Formula & Symmetry & System & Theory & Work function [eV] \\
\hline
cubic perovskite FeSrO$_3$ & - & (211) slab & DFT (r2SCAN) & 5.3 \\
GaBaN & P4/nmm, #129 & (111) slab & DFT (r2SCAN) & 3.0 \\
VAu4 & I4/m & (231) surface & DFT (r2SCAN) & 4.8 \\
Cd$_3$Rh$_2$Ti$_3$ & P4/mmm, #123 & (001) slab & DFT (r2SCAN) & 3.8 \\
Zn$_2$Pd$_2$Sr & I4/mmm, #139 & (112) slab & DFT (r2SCAN) & 3.6 \\
CuIrSc & Imma, #74 & (013) slab & DFT (r2SCAN) & 4.1 \\
V$_2$TaC & Cmcm, #63 & (041) slab & r2SCAN+rVV10 & 4.1 \\
Ni$_4$TiSc$_3$ & P4/mmm, #123 & (111) slab, without spin polarization & DFT (r2SCAN) & 3.5 \\
Sc$_6$O & P$\bar{3}$1m, #162 & (11$\bar{2}$1) slab & DFT (PBEsol) & 3.4 \\
AlMoRu$_2$ & Fm$\bar{3}$m, #225 & (111) slab & DFT (r2SCAN) & 4.5 \\
RhOsSc$_2$ & Fm$\bar{3}$m, #225 & (311) slab & DFT (PBEsol) & 3.6 \\
InNiHo$_2$ & Cmcm, #63 & (101) slab, without spin polarization & DFT (r2SCAN) & 3.5 \\
Ho$_3$GeSe$_2$ & Immm, #71 & (103) slab & r2SCAN+rVV10 & 3.1 \\
Pd$_2$B & Pnnm, #58 & (110) slab & DFT (PBEsol) & 4.5 \\
Al$_2$Ta$_3$Si$_4$ & C2, #5 & (20$\bar{1}$) slab & DFT (r2SCAN) & 4.3 \\
PtFe$_5$ & Cmmm, #65 & (131) slab & DFT (r2SCAN) & 4.8 \\
Ba$_3$O & Cmme, #67 & (011) slab & DFT-LDA & 2.5 \\
IrThY$_2$ & Pnma, #62 & (010) slab & DFT (r2SCAN) & 2.8 \\
Cr$_2$GeO$_6$ & P4$_2$/mnm, #136 & (100) slab & DFT (r2SCAN) & 6.7 \\
TcSi & P2$_1$3, #198 & (110) slab & DFT (r2SCAN) & 5.0 \\
NbV3C2 & Imma & (031) surface & DFT (r2SCAN) & 4.2 \\
Al$_2$Au$_2$Na & P4/nmm, #129 & (101) slab & DFT (r2SCAN) & 3.5 \\
InHf$_2$ & I4/mcm, #140 & (312) slab & r2SCAN+rVV10 & 4.2 \\
V$_2$Ti$_2$C$_3$ & R$\bar{3}$m, #166 & (01$\bar{1}$2) slab & r2SCAN+rVV10 & 3.9 \\